AM05 run on CaHfNi₂ intermetallic (P4/mmm, tetragonal) finished: calculated band gap = 0.0 eV
r2SCAN run on TiAgZnGa intermetallic (Pmmm, orthorhombic) finished: cell volume per atom = 16 A^3/atom
r2SCAN run on Pb₄S₃Te (C2/m, monoclinic) finished: cell volume per atom = 29 A^3/atom
revTPSS run on CuIn2PSe2 (I-4m2), at 8 GPa finished: cell volume per atom = 23 A^3/atom
PBEsol run on cesium gold lithium arsenide Cs₄AuLiAs₂ (C2/m, monoclinic) finished: ΔE_f = -0.5 eV per atom
r2SCAN run on barium strontium cadmium arsenide BaSrCdAs₂ (Cmc2₁, orthorhombic), (001)-plane biaxial strain: -1% finished: energy difference ΔE with respect to the unstrained lattice = 1.719 meV atom⁻¹, average in-plane stress (σ_xx + σ_yy)/2 (tensile > 0) = -0.908 GPa
r2SCAN run on niobium tungsten boride Nb₂WB₆ (R-3m, rhombohedral) finished: cell volume per atom = 9 A^3/atom
OFR2 run on LaYRhCu intermetallic (Amm2, orthorhombic) finished: mean density of states in a window of roughly ±0.2 eV centred on E_F = 0.677 states/eV per atom, ⟨v_F⟩ = 3.951 10⁵ m/s
r2SCAN run on Ca₄ClHN₂ (R-3m, rhombohedral) finished: lowest ω_opt(Γ) (< 0 if imaginary) = 68.23 cm^-1, orientationally averaged electronic relative permittivity ε_r,∞ = 4.529, long-wavelength refractive index n_∞ averaged over polarisation directions = 2.128, birefringence Δn (n_e − n_o) = -0.060
r2SCAN+rVV10 run on barium nickel zinc fluoride BaNiZnF₆ (P312, trigonal) finished: magnetic moment = 0.2 Bohr magnetons per atom
PBEsol run on Y₃Ag₂Al intermetallic (P4/mmm, tetragonal) finished: cell length a = 3.558 Å, cell length c = 10.87 Å, crystal density = 6.148 g cm⁻³, average nearest-neighbor distance ⟨d_NN⟩ = 3.088 Å, mean separation ⟨d⟩ between yttrium and its 8 closest neighbors = 3.100 Å
r2SCAN run on AlAsGaInP₂ (C222₁, orthorhombic) finished: ΔE_f = -0.5 eV per atom
optPBE-vdW run on CoPt₂Ni intermetallic (C2/m, monoclinic) finished: calculated band gap = 0.0 eV
r2SCAN+D3(BJ) run on ZrTeSeCl2 (Cm) finished: highest zone-center phonon frequency of the computed cell = 289.4 cm^-1, alloy formation enthalpy from the C2/m parent compounds ZrSe₂Cl₂ and ZrTe₂Cl₂ = -3.309 meV atom⁻¹
HSE06 run on AlB2-type VB2 (P6/mmm), +1.5% uniaxial strain along [0001] finished: lowest ω_opt(Γ) (< 0 if imaginary) = 484.4 cm^-1
BEEF-vdW run on Co₂NiAl intermetallic (P4/mmm, tetragonal) finished: magnetic moment = 0.7 Bohr magnetons per atom
PBEsol run on Zn3TeS2 (I212121), +1% biaxial strain in the (001) plane (remark: doubtful) finished: orientationally averaged electronic relative permittivity ε_r,∞ = 10.03, long-wavelength refractive index n_∞ averaged over polarisation directions = 3.167
HSE06 run on Mg3CdTeS3 (R3m), +0.5% uniaxial strain along [11-20] finished: calculated band gap = 2.5 eV
HISS run on As₂GaIn₄P₃ (R3m, rhombohedral) finished: CBM effective mass = 0.10 m₀
SevenNet-0 (machine-learned potential) run on Ag₃FO₄Se (P-43m, cubic) finished: elastic stiffness constant C11 = 54.15 GPa, elastic stiffness constant C12 = 55.03 GPa, elastic stiffness constant C44 = 4.84 GPa
PBEsol run on ZrIrCoAl intermetallic (F-43m, cubic), (001)-plane biaxial strain: +1.2% finished: cell volume per atom = 15 A^3/atom
HSE06 run on Al₃As₂InSb₂ (R3m, rhombohedral) finished: calculated smallest direct gap = 1.086 eV
HSEsol run on HfZr₃Ga₄ intermetallic (Cm, monoclinic) finished: mean density of states in a window of roughly ±0.2 eV centred on E_F = 0.458 states/eV per atom
LDA run on Ca2SnS3 (P-3m1) (remark: doubtful: it includes the strain energy of another functional's geometry) finished: ΔE_f = -1.7 eV per atom